Simulation summary

| Crystal | Space group | Theory | Average nearest-neighbor distance around Pb (CN = 4) [Å] |
|---|---|---|---|
| PbHgZnS$_{3}$ | #5 | r2SCAN meta-GGA | 2.873 |